DFT results

Task: estimate the PBE0-D3(BJ)//ωB97X-D3(BJ) result for gaseous SiHBr2I (name: dibromoiodosilane) (remark: not checked against measurements).
Answer: adiabatic electron affinity (AEA) 1.28 eV and VDE of the anion 2.73 eV

Q: What does B2GP-PLYP-D3(BJ)//ωB97X-D3(BJ) give for gaseous HfCp(NH2)3 (name: triamido(cyclopentadienyl)hafnium) (remark: not checked against measurements; the ion is at best metastable)?
A: The adiabatic electron affinity (AEA) is -0.80 eV and the VDE of the anion is 0.31 eV.

Q: What does CCSD(T)//ωB97X-D3(BJ) give for gaseous NHMe (name: methylaminyl radical)?
A: The adiabatic electron affinity (AEA) is 0.44 eV.

Task: estimate the ωB97M-V//ωB97X-D3(BJ) result for gaseous pyridazine (remark: more diffuse functions might bind the anion more; the ion is at best metastable; a dipole-bound anion wouldn't show in this basis).
Answer: adiabatic electron affinity (AEA) -0.07 eV

Task: estimate the CCSD(T)//ωB97X-D3(BJ) result for gaseous Zn(vinyl)2 (name: divinylzinc) (remark: not checked against measurements; the ion is at best metastable).
Answer: adiabatic electron affinity (AEA) -0.34 eV and VDE of the anion 0.47 eV

Q: What does ωB97M-V//ωB97X-D3(BJ) give for gaseous CoH(CO)2 (name: dicarbonylhydridocobalt) (remark: not checked against measurements; the double hybrid and the other functionals disagree)?
A: The adiabatic electron affinity (AEA) is 1.17 eV and the VDE of the anion is 1.96 eV.

Q: What does r2SCAN-D4//ωB97X-D3(BJ) give for gaseous [AlMe2Cl]2 (name: chlorodimethylaluminium dimer) (remark: not checked against measurements)?
A: The adiabatic EA (anion rearranges during geometry optimization) is 0.72 eV and the anion VDE (rearranged anion structure) is 3.23 eV.

Task: estimate the ωB97M-V//ωB97X-D3(BJ) result for gaseous Ti(iPr)(OMe)2 (name: isopropyldimethoxotitanium) (remark: not checked against measurements; a ground state's spin is unsure).
Answer: adiabatic electron affinity (AEA) 0.23 eV

Q: What does r2SCAN-D4//ωB97X-D3(BJ) give for gaseous SnHEt3 (name: triethylhydridotin) (remark: not checked against measurements; the ion is at best metastable)?
A: The adiabatic electron affinity (AEA) is -0.46 eV and the VDE of the anion is 0.80 eV.

Task: estimate the CCSD(T)//ωB97X-D3(BJ) result for gaseous AlMe2Br (name: bromodimethylaluminium) (remark: not checked against measurements).
Answer: adiabatic electron affinity (AEA) 0.46 eV and VDE of the anion 1.40 eV

Task: estimate the r2SCAN-D4//ωB97X-D3(BJ) result for gaseous Ru(Me-amd)2 (name: bis(N,N'-dimethylacetamidinato)ruthenium) (remark: not checked against measurements; the double hybrid and the other functionals disagree; more diffuse functions might bind the anion more).
Answer: adiabatic electron affinity (AEA) 0.34 eV

Task: estimate the PBE0-D3(BJ)//ωB97X-D3(BJ) result for gaseous Si(CF3)3 (name: tris(trifluoromethyl)silicon) (remark: this method's mean absolute error is over its lab check's limit).
Answer: adiabatic electron affinity (AEA) 3.38 eV

Q: What does ωB97M-V//ωB97X-D3(BJ) give for gaseous RuI4 (name: ruthenium tetraiodide) (remark: not checked against measurements; a ground state's spin is unsure)?
A: The adiabatic electron affinity (AEA) is 3.84 eV.

Task: estimate the ωB97M-V//ωB97X-D3(BJ) result for gaseous CH3NHCNCH3 (remark: not checked against measurements).
Answer: adiabatic electron affinity (AEA) 0.88 eV

Task: estimate the r2SCAN-D4//ωB97X-D3(BJ) result for gaseous Ni(CO)3(thf) (name: tricarbonyl(tetrahydrofuran)nickel) (remark: not checked against measurements).
Answer: adiabatic EA with the anion optimized to a complex of weakly interacting fragments 1.21 eV and negative-ion vertical detachment energy (ion made up of loosely held fragments) 1.70 eV

Q: What does PBE0-D3(BJ)//ωB97X-D3(BJ) give for gaseous Hf(OtBu)4 (name: tetrakis(tert-butoxo)hafnium) (remark: not checked against measurements; the ion is at best metastable)?
A: The adiabatic electron affinity (AEA) is -0.65 eV and the VDE of the anion is 1.55 eV.

Task: estimate the r2SCAN-D4//ωB97X-D3(BJ) result for gaseous SiHFCl (name: chlorofluorosilyl radical) (remark: this method's mean absolute error is over its lab check's limit).
Answer: adiabatic electron affinity (AEA) 1.86 eV

Q: What does PBE0-D3(BJ)//ωB97X-D3(BJ) give for gaseous CoI(CO)2 (name: dicarbonyliodocobalt) (remark: not checked against measurements)?
A: The adiabatic electron affinity (AEA) is 1.85 eV.

Task: estimate the PBE0-D3(BJ)//ωB97X-D3(BJ) result for gaseous NbF2Cl (name: chlorodifluoroniobium) (remark: not checked against measurements; a ground state's spin is unsure).
Answer: adiabatic electron affinity (AEA) 1.32 eV and VDE of the anion 1.91 eV

Q: What does r2SCAN-D4//ωB97X-D3(BJ) give for gaseous CuCp(N2) (name: (cyclopentadienyl)(dinitrogen)copper) (remark: not checked against measurements; the ion is at best metastable)?
A: The adiabatic electron affinity (AEA) is -0.05 eV and the VDE of the anion is 0.84 eV.

Q: What does PBE0-D3(BJ)//ωB97X-D3(BJ) give for gaseous Li(OAc) (name: (acetato)lithium) (remark: not checked against measurements; more diffuse functions might bind the anion more)?
A: The adiabatic electron affinity (AEA) is 0.25 eV and the VDE of the anion is 0.27 eV.

Q: What does CCSD(T)//ωB97X-D3(BJ) give for gaseous C4H2 (name: butadiyne) (remark: the ion is at best metastable)?
A: The adiabatic electron affinity (AEA) is -0.40 eV.

Task: estimate the B2GP-PLYP-D3(BJ)//ωB97X-D3(BJ) result for gaseous SiH2(NHMe2) (name: (dimethylamine)dihydridosilicon) (remark: not checked against measurements; the ion is at best metastable; a dipole-bound anion wouldn't show in this basis).
Answer: adiabatic EA with the anion optimized to a complex of weakly interacting fragments -0.07 eV

Task: estimate the ωB97M-V//ωB97X-D3(BJ) result for gaseous Co(PH3) (name: (phosphine)cobalt) (remark: not checked against measurements; a ground state's spin is unsure).
Answer: adiabatic EA (anion rearranges during geometry optimization) 1.17 eV